We ran PBEsol on a neutral scandium-site vacancy (V_Sc) (site 2 of 2) in monoclinic InN2Sc in No. 10 (supercell of 24 atoms) and found that its mean outward shift of the defect site's first shell of neighbours is 0.127 Å and its largest shift of a host atom is 0.141 Å.
When oxygen-site nitrogen (N_O) (next to 1 Al, 1 Cd and 2 In) in orthorhombic AlCdInO4 in No. 74 (sublattice concentration 1/16) is calculated with HSE03, the theoretical gap between filled and empty levels is 0.000 eV, the net spin moment of the cell is 1 μB and the largest spin moment on one atom is 0.511 μB.
We ran r2SCAN+D4 on the (11-20) surface of Mg3ZnO4 in R-3m (4.5 Å film) and found that its electron affinity is 3.4 eV.
When orthorhombic NbPt2Si3 in No. 26 is calculated with LDA, the density of states within about 0.4 eV of the Fermi level is 0.304 states/eV per atom.